ScAlO3 perovskite (space group Pnma) was studied in HSE06 with spin-orbit coupling where it matters, over all directions, where its electron effective mass m* equals 3.25 mₑ.

Sr3In2O6 (space group I4/mmm) was studied in r2SCAN, without spin-orbit coupling, over all directions, where its electron effective mass m* equals 0.35 mₑ.